Simulation summary

compound; symmetry; case; functional; remark; result
ZrWS2; Pmm2; -3% uniaxial strain along [010], other dimensions held; GGA-PBE; -; "⟨dNN⟩ 2.499 Å; smallest first-neighbour distance of sulfur 2.468 Å; maximum distance from S to its first-shell neighbors 2.554 Å"
GeN2OSi; #8; +3% strain along the [010] axis, no transverse cell relaxation; GGA-PBE; -; "⟨dNN⟩ 1.742 Å; smallest first-neighbour distance of germanium 1.799 Å; maximum distance from Ge to its first-shell neighbors 1.868 Å"
ordered HfS1.25Se0.75; -; two-dimensional (2D) nanosheet; GGA-PBEsol; -; "⟨dNN⟩ 2.563 Å; distance between the outermost atomic planes 3.277 Å; a 3.656 Å; cell length b 12.64 Å; avg. NN distance at the Hf site (6 neighbors) 2.584 Å"
NbVW2; P2/m; +2.4% uniaxial strain along [010], other dimensions held; GGA-PBE; -; "⟨dNN⟩ 2.726 Å; smallest first-neighbour distance of tungsten 2.706 Å; maximum distance from W to its first-shell neighbors 3.215 Å"
AlGaIn2O6; #8; +2% (001) biaxial strain, out-of-plane dimension fixed; GGA-PBEsol; -; "⟨dNN⟩ 1.959 Å; smallest first-neighbour distance of indium 2.019 Å; maximum distance from In to its first-shell neighbors 2.312 Å"
BaPbTi2O6; P4mm; on the lattice of SrPbTi2O6; GGA-PBEsol; -; "⟨dNN⟩ 2.052 Å; avg. NN distance at the Ba site (12 neighbors) 2.781 Å"
Co6Fe7Ni; #10; +1% (001) biaxial strain, out-of-plane dimension fixed; GGA-PBE; -; "⟨dNN⟩ 2.470 Å; smallest first-neighbour distance of cobalt 2.465 Å; maximum distance from Co to its first-shell neighbors 2.495 Å"
Cl2MoP2W; #187; with the lattice vectors of MoWP2Br2; PBE+D3(BJ); -; "⟨dNN⟩ 2.489 Å; avg. NN distance at the Cl site (3 neighbors) 2.517 Å"
ordered Nb0.5Ta0.5C; #123; with the lattice vectors of ZrTaC2; r²SCAN; -; "⟨dNN⟩ 2.284 Å; avg. NN distance at the Nb site (6 neighbors) 2.289 Å"
Al2As3Bi2I3; -; two-dimensional (2D) nanosheet; rVV10; -; "⟨dNN⟩ 2.644 Å; distance between the outermost atomic planes 8.472 Å; a 4.067 Å; cell length b 7.134 Å; first-shell ⟨d⟩ at the I site 2.645 Å"
ordered GaAs0.5Sb0.5; #160; with the lattice vectors of In2AsSb; GGA-PBE; -; "⟨dNN⟩ 2.711 Å; avg. NN distance at the Ga site (4 neighbors) 2.780 Å"
GaHO2; #62; with the lattice vectors of HScO2; GGA-PBE; -; "⟨dNN⟩ 1.494 Å; avg. NN distance at the Ga site (6 neighbors) 2.107 Å"
ordered Al0.5Ga1.5O3; #8; +2% strain along the [001] axis, no transverse cell relaxation; GGA-PBE; -; "⟨dNN⟩ 1.889 Å; smallest first-neighbour distance of gallium 1.861 Å; maximum distance from Ga to its first-shell neighbors 2.114 Å"
GeSiW; #63; +2% (010) biaxial strain, out-of-plane dimension fixed; r²SCAN; -; "⟨dNN⟩ 2.625 Å; smallest first-neighbour distance of tungsten 2.657 Å; maximum distance from W to its first-shell neighbors 2.721 Å"
α-Si3Ta5; -; +1% (001) biaxial strain, out-of-plane dimension fixed; DFT-LDA; -; "⟨dNN⟩ 2.558 Å; smallest first-neighbour distance of silicon 2.413 Å; maximum distance from Si to its first-shell neighbors 2.939 Å"
2H-Se2W; -; -4.5% (0001) biaxial strain, out-of-plane dimension fixed; PBE+D3(BJ); -; "⟨dNN⟩ 2.510 Å; smallest first-neighbour distance of selenium 2.510 Å; maximum distance from Se to its first-shell neighbors 2.510 Å"
Ga5PAs3Sb; Cm; on the lattice of In5PAs3Sb; r²SCAN; -; "⟨dNN⟩ 2.616 Å; avg. NN distance at the Ga site (4 neighbors) 2.668 Å"
ReSSe; -; two-dimensional (2D) nanosheet, with the lattice vectors of WSSe; GGA-PBEsol; -; "⟨dNN⟩ 2.429 Å; distance between the outermost atomic planes 3.248 Å; avg. NN distance at the Re site (6 neighbors) 2.466 Å"
Re2TaV; #10; with the lattice vectors of TaNbRe2; GGA-PBE; -; "⟨dNN⟩ 2.730 Å; avg. NN distance at the V site (8 neighbors) 2.755 Å"
NbO4Ti; #65; shear strain of +1.12% between the [010] and [001] directions; GGA-PBE; -; "⟨dNN⟩ 2.005 Å; smallest first-neighbour distance of oxygen 1.990 Å; maximum distance from O to its first-shell neighbors 2.046 Å"
CdCu3O4; -; sheet, on the lattice of CdSn3O4; GGA-PBEsol; -; "⟨dNN⟩ 1.883 Å; distance between the outermost atomic planes 1.394 Å; avg. NN distance at the Cu site (4 neighbors) 1.982 Å"
AlGaIn4S6; -; two-dimensional (2D) nanosheet, with the lattice vectors of AlIn4GaSe6; GGA-PBE; -; "⟨dNN⟩ 2.466 Å; distance between the outermost atomic planes 4.796 Å; avg. NN distance at the S site (3 neighbors) 2.533 Å"
AuSn3; #139; -; GGA-PBEsol; -; "⟨dNN⟩ 3.189 Å; a 4.658 Å; avg. NN distance at the Sn site (12 neighbors) 3.224 Å"
GaH4Rb; #119; shear strain of +4.5% between the [001] and [110] directions; GGA-PBEsol; -; "⟨dNN⟩ 1.829 Å; smallest first-neighbour distance of hydrogen 1.627 Å; maximum distance from H to its first-shell neighbors 1.629 Å"
Co8PdRu; #10; -3% (010) biaxial strain, out-of-plane dimension fixed; GGA-PBEsol; -; "⟨dNN⟩ 2.379 Å; smallest first-neighbour distance of palladium 2.458 Å; maximum distance from Pd to its first-shell neighbors 2.530 Å"
TaPtAl2; I4/mmm; on the lattice of TaNiAl2; GGA-PBEsol; -; "⟨dNN⟩ 2.723 Å; avg. NN distance at the Pt site (12 neighbors) 2.733 Å"
ordered Hf0.5Zr0.5O2; #164; shear strain of +6.75% between the [1-100] and [11-20] directions; PBE+D3(BJ); -; "⟨dNN⟩ 2.075 Å; smallest first-neighbour distance of zirconium 2.079 Å; maximum distance from Zr to its first-shell neighbors 2.151 Å"
CuAu-ordered In0.5Ga0.5P; #115; +3% (001) biaxial strain, out-of-plane dimension fixed; GGA-PBE; -; "⟨dNN⟩ 2.500 Å; smallest first-neighbour distance of gallium 2.468 Å; maximum distance from Ga to its first-shell neighbors 2.468 Å"
MoO6Re; -; two-dimensional (2D) nanosheet; GGA-PBE; -; "⟨dNN⟩ 1.812 Å; distance between the outermost atomic planes 6.317 Å; a 3.761 Å; cell length b 3.783 Å; avg. NN distance at the Re site (5 neighbors) 1.870 Å"
B2 MnNi; -; +2.4% (110) biaxial strain, out-of-plane dimension fixed; GGA-PBE; not the ground state; "⟨dNN⟩ 2.528 Å; smallest first-neighbour distance of nickel 2.528 Å; maximum distance from Ni to its first-shell neighbors 2.568 Å"
Ag2GaInS4; #82; -2.4% strain along the [001] axis, no transverse cell relaxation; GGA-PBE; -; "⟨dNN⟩ 2.388 Å; smallest first-neighbour distance of gallium 2.303 Å; maximum distance from Ga to its first-shell neighbors 2.303 Å"
Ge2N4Si; #11; -2.4% (010) biaxial strain, out-of-plane dimension fixed; GGA-PBE; -; "⟨dNN⟩ 1.769 Å; smallest first-neighbour distance of germanium 1.824 Å; maximum distance from Ge to its first-shell neighbors 1.848 Å"